DFT results

With DFT-PBEsol, we obtain for Zr₅C₃Si₂ (C2/m) (at a pressure of 3 GPa) a density of states within about 0.2 eV of the Fermi level of 0.278 states/eV per atom.
With DFT-PBE, we obtain for Mo₅WNb (Fmm2) (+1.6% strain along [001], no Poisson relaxation) a density of states within about 0.2 eV of the Fermi level of 0.527 states/eV per atom.
With DFT (r2SCAN), we obtain for Pd₂CoMn (Pmmm) a density of states within about 0.2 eV of the Fermi level of 0.705 states/eV per atom, a mean Fermi velocity of 3.748 10⁵ m/s, a spin polarisation near the Fermi level of -62.28 % and a largest spin moment on one atom of 4.018 μB.
Calculations on PtSnTe₄ (P2/m) (ε_biax = -2% in the (010) plane) with DFT (LDA) (remark: doubtful) yield a density of states within about 0.2 eV of the Fermi level of 0.392 states/eV per atom.